Mo (110), bare, reaction Mo(PhEt)2 → Mo(PhEt)* + PhEt* (Mo(PhEt)2 = bis(ethylbenzene)molybdenum) at a full inhibitor layer of bis(dimethylamino)dimethylsilane (bound by SiMe2(NMe2)2 → SiC6H17N2* + ½ H2; 2.0 per nm²), 1.54 nm² cell | optB88-vdW//r2SCAN+rVV10 (remark: not checked against measurements; a higher saddle may lie on the way; from a constrained structure, not a true saddle; the inhibitors move aside, over an unknown barrier) | activation energy Ea referenced to the adsorbed state: 4.04 eV
α-cristobalite SiO2(101) with 4.9 single silanols per nm², reaction O-H* + NbCl5 → O-NbCl4* + HCl (first ligand exchange), 1.63 nm² cell | rev-vdW-DF2//r2SCAN+rVV10 (remark: r2SCAN+rVV10 missed its lab check on barriers) | forward barrier from the adsorbed state: 0.53 eV | ΔE‡ relative to separated reactants: -0.41 eV | reverse barrier (from an intermediate): 0.49 eV | effective activation barrier E_eff (maximum height of any state above any preceding state, desorption included): 0.53 eV
α-Al2O3 (0001) surface without adsorbates, etch step PF3(g) → F (on 1 Al) + PF2 (on 1 Al and 1 O) (PF3 breaking its P-F bond), 1.37 nm² cell | rev-vdW-DF2//r2SCAN+rVV10 (remark: not checked against measurements) | forward barrier from the adsorbed state: 0.19 eV | E(TS) − E(separated reactants): -0.54 eV | backward activation energy Ea,b: 1.43 eV
hydroxylated (-111) surface of monoclinic ZrO2, with 4.5 bridging OH groups per nm², reaction O-H* + Hf(MeCp)2Me(OMe) → O-Hf(MeCp)2Me* + MeOH (Hf(MeCp)2Me(OMe) = methoxo(methyl)bis(methylcyclopentadienyl)hafnium), 1.33 nm² cell | r2SCAN+rVV10 (remark: this method missed its lab check on barriers; a lower path may exist; includes a rearrangement of the surface) | activation energy Ea referenced to the adsorbed state: 0.64 eV
Ru (0001), bare, reaction MoO2Cl2 → MoOCl* + O* + Cl* (in which further bonds part too), 1.01 nm² cell | rev-vdW-DF2//r2SCAN+rVV10 (remark: r2SCAN+rVV10 missed its lab check on barriers; a higher saddle may lie on the way; the adsorbed molecule has a nearly broken bond; the saddle may be that of another motion) | activation energy Ea referenced to the adsorbed state: 0.54 eV
H/Si(110) (1 H on each first-layer Si), reaction aniline → NHPh* + H* (by N-H scission, opening one of the surface's Si-Si bonds), 1.25 nm² cell | ωB97M-V//r2SCAN+rVV10 (remark: r2SCAN+rVV10 missed its lab check on barriers) | activation energy Ea referenced to the adsorbed state: 1.70 eV | apparent barrier (transition state vs. separated reactants): 1.12 eV
bare cubic TaN(100), distorted, reaction H2 → H* + H* (on the surface's metal atoms), 1.54 nm² cell | optB88-vdW//r2SCAN+rVV10 (remark: r2SCAN+rVV10 missed its lab check on barriers; a structure isn't fully relaxed; its electronic state is in doubt; the ideal slab's distortion is peculiar to this cell) | activation energy Ea referenced to the adsorbed state: 0.40 eV | apparent barrier (transition state vs. separated reactants): 0.32 eV
(2×1)-reconstructed Si0.5Ge0.5(100) with each dimer atom capped by one Cl, reaction Ge2H6 → GeH2(GeH3)* + H*, 1.22 nm² cell | r2SCAN+rVV10 (remark: this method missed its lab check on barriers; a lower, reacted state exists; one random arrangement of the alloy) | activation energy Ea referenced to the adsorbed state: 1.67 eV
fluorinated monoclinic HfO2(-111), with 18.3 F per nm², ligand transfer F* + SiCl2(CH3)2 → Cl* + SiFCl(CH3)2, which hands Cl to a top Hf atom (originally bonded to 5 F and 3 O), 1.31 nm² cell | rev-vdW-DF2//r2SCAN+rVV10 (remark: r2SCAN+rVV10 missed its lab check on barriers; a lower path may exist; the starting site has a lower form; the surface is metastable, as it has a lower form) | activation energy Ea, referenced to the adsorbed state: 1.37 eV | energy of the transition state relative to the isolated reactants: 0.93 eV | reverse activation barrier relative to an intermediate: 0.59 eV
Cu (111), bare, reaction EtSH → SEt* + H* (by S-H scission; EtSH = ethanethiol), 0.88 nm² cell | rev-vdW-DF2//r2SCAN+rVV10 (remark: r2SCAN+rVV10 missed its lab check on barriers) | activation energy Ea referenced to the adsorbed state: 0.45 eV | apparent barrier (transition state vs. separated reactants): -0.29 eV
α-AlF3(01-12) at its sixfold site, ligand transfer F* + TiCl4 → Cl* + TiFCl3, which hands Cl to a top Al atom (originally bonded to 6 F), 1.92 nm² cell | ωB97M-V//r2SCAN+rVV10 (remark: r2SCAN+rVV10 missed its lab check on barriers; a higher saddle may lie on the way; a lower path may exist) | activation energy Ea, referenced to the adsorbed state: 1.36 eV | energy of the transition state relative to the isolated reactants: -0.19 eV | reverse activation energy from the adsorbed products: 0.85 eV | max_(i<j) (Ej − Ei) along the reaction path, including desorption: 1.62 eV
amorphous sp²-bonded BN, reaction B-N + H2 → B-H + H-N of one molecule with one B-N bond, at the bond with the lowest transition state found | r2SCAN+rVV10 (remark: barely checked against measurements; the glass is a bond-switching model; probably about 0.2 eV too low, to judge by coupled cluster on molecules; the H passes by way of another atom) | barrier height from the molecule's lowest-energy configuration adjacent to the bond: 0.37 eV
NH2/OH/NH-terminated a-Si2N2O (1.7, 3.4 and 3.4 groups/nm², respectively), etch step (*NH)2(*O)Si(OH) + HF(g) → (*NH)(*O)SiF(OH) + *NH2 (HF breaking the Si-N back bond, with a neighbouring group of the surface as the proton's relay), at the Si that starts bonded to O at 1.62, O at 1.66, N at 1.70 and N at 1.73 Å, whose 1.70 Å bond breaks, 1.18 nm² cell | r2SCAN+rVV10 (remark: this method missed its lab check on barriers; a higher saddle may lie on the way; its edge-sharing tetrahedra may be unusually reactive; one patch of a glass that a learned potential made; one site of one small amorphous model; the surface is metastable, as it has a lower form) | forward barrier from the adsorbed state: 1.47 eV | E(TS) − E(separated reactants): 0.59 eV | Ea,rev (from an intermediate): 0.69 eV | overall Ea (max. rise from any state to a later state): 1.47 eV
TiN(100) (clean surface), reaction [C5H7O2]* + Ru(dmbd)(CO)3 → [C5H7O2]Ru(dmbd)(CO)2* + CO (Ru(dmbd)(CO)3 = tricarbonyl(2,3-dimethylbutadiene)ruthenium) at a full inhibitor layer of acetylacetone (enol) (bound by Hacac → C5H7O2* + ½ H2; 3.4 per nm²), less one molecule per cell,, 1.78 nm² cell | rev-vdW-DF2//r2SCAN+rVV10 (remark: not checked against measurements; from a constrained structure, not a true saddle; its electronic state is in doubt) | activation energy Ea referenced to the adsorbed state: 3.05 eV
wurtzite CoO(0001) with 5.7 bridging OH per nm² (a model of cobalt's native oxide), reaction C5H7O2* + H2O → Hacac + OH* at a full inhibitor layer of acetylacetone (enol) (bound by Hacac + OH* → C5H7O2* + H2O; 2.8 per nm²), 1.40 nm² cell | rev-vdW-DF2//r2SCAN+rVV10 (remark: r2SCAN+rVV10 missed its lab check on layers' densities and losses; a higher saddle may lie on the way; a lower path may exist; includes a rearrangement of the surface; the saddle may be that of another motion; this method nearly closes the oxide's gap) | activation energy Ea referenced to the adsorbed state: 1.58 eV
clean InN(10-10) surface, reaction Sc (adatom) + In (top layer) → Sc (top layer) + In (adatom) (an adatom's exchange into the top layer), 1.61 nm² cell | rev-vdW-DF2//r2SCAN+rVV10 (remark: not checked against measurements) | forward activation energy: 0.25 eV | ΔE‡_rev: 1.92 eV
clean β-Ga2O3(010), ligand transfer O* + COCl2 → O-COCl* + Cl*, which hands Cl to a top Ga atom (originally bonded to 3 O), 1.37 nm² cell | ωB97M-V//r2SCAN+rVV10 (remark: not checked against measurements; the surface is metastable, as it has a lower form) | activation energy Ea, referenced to the adsorbed state: 0.38 eV | energy of the transition state relative to the isolated reactants: -0.63 eV | activation barrier in the reverse direction: 2.46 eV | effective barrier, defined as the largest rise from any state to a later state: 0.38 eV
4H-SiC(0001) surface with each topmost Si atom terminated by one H atom, etch step (*C)3SiH + HCl(g) → (*C)2SiHCl + *CH (HCl breaking the Si-C back bond), 0.98 nm² cell | r2SCAN+rVV10 (remark: this method missed its lab check on barriers; on the hexagonally stacked one of this polytype's two terraces) | forward barrier from the adsorbed state: 2.67 eV | E(TS) − E(separated reactants): 2.55 eV | backward activation energy Ea,b: 1.45 eV | overall Ea (max. rise from any state to a later state): 2.67 eV
OH-terminated amorphous Ta2O5 (4.7 OH/nm²), reaction O-HfCl3* + H2O → O-HfCl2(OH)* + HCl (co-reactant's ligand exchange; following O-H* + HfCl4 → O-HfCl3* + HCl; the grafted Hf is bonded to two O and one OH of the surface), 1.27 nm² cell | ωB97M-V//r2SCAN+rVV10 (remark: r2SCAN+rVV10 missed its lab check on barriers; a lower path may exist; one patch of a glass that a learned potential made; other bonds change too; the barrier may be largely the molecule's release from another site) | Ea (relative to the adsorbed state): 0.88 eV | apparent activation energy (TS relative to the separated reactants): -0.08 eV | Ea,rev (from an intermediate): 0.69 eV | ΔE‡_overall, largest rise from any state to a subsequent one, desorption step included: 1.30 eV
bare Ir(111) facet, reaction MoF6 → MoF5* + F* (dissociative adsorption), 1.02 nm² cell | RPBE//r2SCAN+rVV10 (remark: r2SCAN+rVV10 missed its lab check on barriers; a lower path may exist; other bonds change too) | Ea (relative to the adsorbed state): 0.77 eV | apparent activation energy (TS relative to the separated reactants): 1.29 eV | ΔE‡_rev: 0.17 eV | energetic span of the reaction path (largest rise from any state to a later one): 1.29 eV
H-terminated Si0.75Ge0.25(001)-(2×1) apart from the reaction site, pseudomorphically strained to Si (−1.0%), reaction SiH2Cl2(g) → SiH2Cl* + Cl* (dissociative adsorption) at the two atoms of one dimer (bare Ge and bare Ge), 2.36 nm² cell | rev-vdW-DF2//r2SCAN+rVV10 (remark: r2SCAN+rVV10 missed its lab check on barriers; one random arrangement of the alloy) | Ea (relative to the adsorbed state): 0.43 eV | apparent activation energy (TS relative to the separated reactants): 0.04 eV | ΔE‡_rev: 1.42 eV | energetic span of the reaction path (largest rise from any state to a later one): 0.43 eV
InP(001)-(2×2), H-covered, reaction In(CH3)3(g) + H* → In(CH3)2* + CH4(g) (exchange with a surface group; the molecule's C atom bonds to the surface group's H atom, and the rest of the molecule stays on the surface) at a surface P atom, one H on each dimer, 1.39 nm² cell | HSE06-D3(BJ)//r2SCAN+rVV10 (remark: not checked against measurements) | Ea (relative to the adsorbed state): 1.05 eV | apparent activation energy (TS relative to the separated reactants): -0.11 eV | reverse activation energy from the adsorbed products: 1.33 eV
bare (001) surface of monoclinic WO3, etch step CH3Cl(g) → CH3 (on 1 O) + Cl (on 1 W) (CH3Cl breaking its C-Cl bond), 1.08 nm² cell | RPBE//r2SCAN+rVV10 (remark: not checked against measurements) | activation energy Ea, referenced to the adsorbed state: 1.96 eV | energy of the transition state relative to the isolated reactants: 2.12 eV | activation barrier in the reverse direction: 1.38 eV | effective barrier, defined as the largest rise from any state to a later state: 2.12 eV
β-Si3N4(0001) surface with 6.0 NH2/nm² and 6.0 NH/nm², reaction N-H* + SiPh(OMe)3 → N-SiPh(OMe)2* + MeOH (first ligand exchange), 1.50 nm² cell | HSE06-D3(BJ)//r2SCAN+rVV10 (remark: r2SCAN+rVV10 missed its lab check on barriers; a higher saddle may lie on the way) | Ea (relative to the adsorbed state): 1.13 eV | apparent activation energy (TS relative to the separated reactants): 0.30 eV | reverse activation energy from the adsorbed products: 1.11 eV | ΔE‡_overall, largest rise from any state to a subsequent one, desorption step included: 1.13 eV